crystal & system & functional & remark & result \\
\hline
a free-standing (100) film of 8 cation layers cut from tetragonal (P42/nmc) HfO2 & indexed on a 3.6 × 3.6 × 5.2 Å cell, 2×1 cell, bare & r2SCAN+rVV10 & not checked against measurements; the film left that phase as it relaxed, and what it became depends on the search & excess energy per surface area (mean of both faces, relative to the crystal) 1.642 J/m²; energy relative to the bulk monoclinic (P21/c) phase 598.7 meV per cation; magnitude of the difference between its faces' vacuum levels 0.00 eV \\
a free-standing (001) film of 6 cation layers cut from polar orthorhombic (Pca21) Hf0.5Zr0.5O2 & polar axis c, Hf and Zr in alternate planes, with 2 × (O replaced by NH) on each face per 26 Å² cell, faces named by its polarization as cut & LDA on r2SCAN+rVV10 geometries & not checked against measurements; the film left that phase as it relaxed, and what it became depends on the search & excess energy per surface area (mean of both faces, relative to the crystal and free NH3 and H2O at 0 K) 2.848 J/m²; energy relative to the bulk monoclinic (P21/c) phase and free NH3 and H2O at 0 K 827.2 meV per cation \\
vacuum-separated ZrO$_{2}$ (110) slab containing 8 cation planes and constructed from the cubic structure (space group Fm-3m) & with 3 adsorbed H$_{2}$O per face in a 36 Å² surface unit cell & LDA on r2SCAN+rVV10 geometries & not checked against measurements; the film left that phase as it relaxed, and what it became depends on the search & excess energy per surface area (mean of both faces, relative to the crystal and free H2O at 0 K) -0.637 J/m²; energy relative to the bulk monoclinic (P21/c) phase and free H2O at 0 K -86.4 meV per cation \\